| crystal | symmetry | system | functional | remark | result |
|---|---|---|---|---|---|
| a-SiO2 (4.1 OH/nm²) | - | reaction O-[C5H13O2Si]* + HfCp(NMe2)3 → O-Hf(C5H5)(NMe2)2* + [C5H13O2Si]NMe2 (HfCp(NMe2)3 = (cyclopentadienyl)tris(dimethylamido)hafnium) at a full inhibitor layer of trimethoxy(propyl)silane (bound by Si(nPr)(OMe)3 + H* → SiC5H13O2* + CH4O; 2.8 per nm²), supercell area 1.45 nm², p_gas = 10 Pa | transition-state theory on optB88-vdW//r²SCAN+rVV10 | not checked against measurements; from a constrained structure, not a true saddle; one patch of a glass that a learned potential made; the slab has a lower form; with estimated vibrations | log10 k_fwd (k_fwd in s⁻¹, adsorbed reactant) at 250 °C -33.5 |
| oxygen vacancy near the interface of (0001)-oriented GaN with Al2O3 | - | 0.8 Å into the amorphous Al2O3 from interface 1, the Ga face, (0001), of GaN against Al2O3, total charge 0, reaction: the O vacancy + H2 → 2 H on its cations | RPBE | one path at one site in one model; not checked against measurements | energy of the initial state with respect to the neutral site plus free H2 1.12 eV; saddle-point energy relative to the neutral site and H2 at infinite separation 2.43 eV; final-state energy relative to the isolated neutral site and gas-phase H2 0.45 eV |
| amorphous InGaZnO4 with a low mass density of 5.53 g cm⁻³ | - | O atom (bonded to 2 Ga and 1 Zn; to 1 In, 2 Ga and 1 Zn without the defect; 2.53 Å from the defect) at interstitial H (charge -1; as a hydroxyl; nearest metals Zn at 2.4 Å, Ga at 2.5 Å, In at 2.5 Å, In at 2.8 Å and Ga at 3.2 Å) | LAK on r²SCAN geometries | such values missed their lab check; a learned potential made the glass; metals trap two of the electrons, and in HSE06 such forms are almost never as stable as charge +1; includes a lasting rearrangement of the glass | NQCC C_Q for ¹⁷O 4.82 MHz |
| amorphous TiO2 with 4.1 OH per nm² | - | reaction O-[C3H9Si]* + MoO2Cl2 → O-MoOCl2(O[C3H9Si])* at a full inhibitor layer of (dimethylamino)trimethylsilane (bound by SiMe3(NMe2) + H* → SiC3H9* + C2H7N; 3.4 per nm²), 1.46 nm² cell, gas at 10 Pa | transition-state theory on r²SCAN+rVV10 | not checked against measurements; one patch of a glass that a learned potential made; with estimated vibrations | Arrhenius activation energy of the reaction from the adsorbed state at 400 °C 1.17 eV; log10 of the prefactor of the reaction from the adsorbed state in s⁻¹ at 400 °C 11.7; log10 k_fwd (k_fwd in s⁻¹, adsorbed reactant) at 400 °C 2.9; log k_b (base 10, backward reaction, s⁻¹) at 400 °C 2.7; log10 of forward reaction events per site per second at 400 °C, disregarding the reverse reaction -7.0 |
| N vacancy close to the Si(001)/Si3N4 interface | - | 3.7 Å from interface 1 in a-Si3N4, coordinated by 3 Si | DFT (r2SCAN) | one site in one model; the same calculation in HSE06 missed its lab check | Hubbard U of the defect level, U_eff, with q = 0 as the middle charge state 0.35 eV |
| clean (110) surface of tungsten | - | reaction [C5H7O2]* + Ru(EtCp)2 → EtCp* + [C5H7O2]Ru(EtCp)* (Ru(EtCp)2 = bis(ethylcyclopentadienyl)ruthenium) at a full inhibitor layer of acetylacetone (enol) (bound by Hacac → C5H7O2* + ½ H2; 2.7 per nm²), supercell area 1.48 nm², p_gas = 10 Pa | transition-state theory on optB88-vdW//r²SCAN+rVV10 | not checked against measurements; from a constrained structure, not a true saddle; the final products' energy is unknown; with estimated vibrations | common logarithm of the net per-site reaction rate in s⁻¹ at 150 °C, competition from other reactions ignored -51.9; common logarithm of the net per-site reaction rate in s⁻¹ at 250 °C, competition from other reactions ignored -42.3; common logarithm of the net per-site reaction rate in s⁻¹ at 350 °C, competition from other reactions ignored -35.8 |
| Si(100)-(2×1), with one F on each dimer atom | - | Cl atom (in AlCl2; bonded to Al; Cl-Al 2.07 Å) of reacted AlCl3 (split into AlCl2F (with F from the slab, on F) and Cl (on Si)), coverage 0.85 per nm² | HSE06 ΔSCF on r²SCAN+rVV10 geometries | not checked against measurements; other products may be lower | E_B(Cl 2p3/2) − E_B(Cl 2p3/2, Cl bonded to Al in AlCl3 gas) -1.27 eV |
| amorphous mixed oxide of indium, gallium and zinc in the atomic proportions 2:1:1 | - | O atom (bonded to 1 In, 1 Ga and 1 Zn at 1.84 to 2.01 Å), defect-free, melt-quenched sample 5 | HSE06 on r²SCAN geometries | such values missed their lab check; a learned potential made the glass | NQCC C_Q for ¹⁷O 5.95 MHz |
| gas-phase electron-impact dissociative ionization RuCl3(NH2) + e⁻ → NH2⁺ + RuCl3 + 2e⁻ | - | - | ωB97M-V//ωB97X-D3(BJ) | not checked against measurements | minimum energy thermochemically required for the reaction at 0 K 13.57 eV |
| hydrogenated amorphous silicon carbonitride (SiCN:H) with 21% H (modelled as Si46N32C26H28) | - | reaction Si-H + NH3 → Si-NH2 + H2 of one molecule with one Si-H bond, at one 1.47 Å bond picked as typical, with the attacked Si bonded to 1 H, 2 N and 1 C, and the leaving H to 1 Si, in the product | r²SCAN+rVV10 | the glass is a bond-switching model | Bader effective charge of the Si being attacked 2.94 e; Bader charge on the N atom of the molecule -1.69 e |
| GeH4 adsorbed on bare Mo(110) | - | coverage 0.89 per nm², reacted: split into GeH (on Mo) and 3 × H (on Mo), 3 Ge-H bonds opened | r²SCAN+rVV10 | - | E_ads,nl (nonlocal dispersion part of the adsorption energy) -0.32 eV |
| reaction Ru(Me-amd)(CO)* → Ru(CO)* + Me-amd* on Ru(10-11) | - | Me-amd: N,N'-dimethylacetamidinate | r²SCAN+rVV10//rev-vdW-DF2 | the same calculation in rev-vdW-DF2 missed its lab check; close to its periodic image, so may depend on the cell's size | reaction barrier measured from the adsorbed reactant 0.52 eV |
| cubic GaAs | - | Ga-on-As antisite defect, charge +1, spin 3/2, about Td symmetry, nucleus: Ga with 4 As at 2.45 to 2.47 Å, 6.21 Å from the atom with the most spin, mean of 12 alike | PBEsol on HSE06 geometries | the ground state is unsure; the isotropic part lacks core polarization | A_iso(⁶⁹Ga) 11.2 MHz; anisotropic part (A∥ − a_iso)/2 of the ⁶⁹Ga hyperfine interaction 2.01 MHz |
| adatom of silicon on the Si–Ti-terminated (110) facet of TiSi in the FeB structure | - | bulk-truncated surface | DFT-PBEsol | not checked against measurements; another, rearranged cut of this plane is lower; this ideal face wouldn't be stable in equilibrium | effective formation energy with chemical potentials set by the stoichiometric bulk crystal at 300 °C -0.15 eV |
| C | Fd-3m, cubic | substitutional Fe dopant, spin state with total moment 1 μB for defect charge +1 and 0 μB for defect charge 0 | HISS | this method missed its lab check | trap level E_t − E_v (+/0) 0.63 eV; trap depth E_c − E_t (+/0) 5.39 eV |
| polar o-HfO2 co-doped on the cation sublattice with In (12.5%) and Ta (12.5%) | - | zero stress, single Hf24In4Ta4O64 SQS, homogeneous polarization switching via the tetragonal phase | HSE06 on r²SCAN+rVV10 geometries | the tetragonal structure is no minimum here, so the path may pass by others | calculated energy band gap (at the transition state) 5.3 eV |
| decomposition of adsorbed CHC(O)CCHCHC to adsorbed CCHCHCCO and adsorbed CH on the Rh(211) surface | - | - | optB88-vdW//rev-vdW-DF2 | the same calculation in rev-vdW-DF2 missed its lab check | reaction barrier measured from the adsorbed reactant 0.94 eV |
| α-Al2O3 | R-3c | Si on O's site, charge +4, Si relaxed off the site, like an interstitial beside a vacancy, no free-carrier scattering, 1e20 defects/cm³ | HSE06 (partly with r²SCAN force constants) + T-matrix and Boltzmann transport | the same calculation in r2SCAN missed its lab check on dopants that give free carriers | average phonon-defect relaxation rate 1/τ at 2 THz, mass mismatch only 0.015 ns⁻¹; average phonon-defect relaxation rate 1/τ at 3 THz, mass mismatch only 0.078 ns⁻¹; average phonon-defect relaxation rate 1/τ at 4 THz, mass mismatch only 0.27 ns⁻¹; average phonon-defect relaxation rate 1/τ at 6 THz, mass mismatch only 1.9 ns⁻¹; average phonon-defect relaxation rate 1/τ at 8 THz, mass mismatch only 6.1 ns⁻¹; average phonon-defect relaxation rate 1/τ at 12 THz, mass mismatch only 22 ns⁻¹ |
| hydroxylated h-La2O3(0001) (rearranged, surface OH) after OH → Cl substitution at 5.0 nm⁻² | - | cell area 1.20 nm² | r²SCAN+rVV10 | a rebuilt layer, which a real surface needn't reach | E_VBM − E_vac for the upper half of the slab -6.65 eV; conduction band minimum of the slab's upper half relative to vacuum -2.63 eV |
| gaseous LaCl2(SH) | - | name: dichloro(sulfanyl)lanthanum | B2GP-PLYP-D3(BJ)//ωB97X-D3(BJ) | not checked against measurements | vertical ionization potential 9.75 eV; adiabatic ionisation potential (AIP) 8.91 eV; vertical first electron affinity 1.29 eV; AEA 1.40 eV; vertical electron detachment energy of the anion 1.48 eV |
| gallium zinc oxide (amorphous, 2 Ga per 1 Zn) | - | Ga atom (bonded to 6 O at 1.90 to 2.20 Å), defect-free, melt-quenched sample 2 | DFT (r2SCAN) | such values missed their lab check; a learned potential made the glass | ⁷¹Ga quadrupole coupling constant (C_Q) -18.2 MHz; EFG asymmetry parameter η 0.68 |
| reaction AlH(iPr-amd)* → AlH* + iPr-amd* on Al-terminated θ-CuAl2(001) | - | iPr-amd: N,N'-diisopropylacetamidinate | rev-vdW-DF2 | this method missed its lab check; the saddle has no imaginary mode on a rigid slab | reaction barrier measured from the adsorbed reactant 1.11 eV |
| an isolated pair of neutral C and Sn atoms | - | lowest electronic state found, relative to the separate atoms | scalar-relativistic MP2 | not checked against measurements | interaction energy ΔE_int at 1 Å 48.27 eV; interaction energy ΔE_int at 1.1 Å 29.86 eV; interaction energy ΔE_int at 1.2 Å 17.82 eV; interaction energy ΔE_int at 1.3 Å 9.869 eV; interaction energy ΔE_int at 1.4 Å 4.681 eV; interaction energy ΔE_int at 1.5 Å 1.391 eV |
| gas-phase addition pathway from WOCl4 + CH3OH to W(CH3O)(OH)Cl4 | - | - | r²SCAN-D4//ωB97X-D3(BJ) | not checked against measurements | ΔH_r(T = 298 K) -50.9 kJ/mol |